With SCAN, we obtain for W3MoO12 [I4mm] an onset of strong absorption (10 per μm) of 2.048 eV, a reflectance at 589 nm of 24.96 %, a refractive index at 589 nm of 2.892, a refractive index at 193 nm of 1.434 and an extinction coefficient at 193 nm of 0.913.